- Sc2Te3 [R-3c]: SevenNet-l3i5+D3(BJ) (machine-learned potential) heat of formation -1.23 eV atom⁻¹
- orthorhombic RuPd<sub>5</sub>GeSi<sub>2</sub>(110) surface [Amm2, orthorhombic], 3.5 Å thin film: PET-OMAD-S (machine-learned potential) surface energy γ 1.74 J/m^2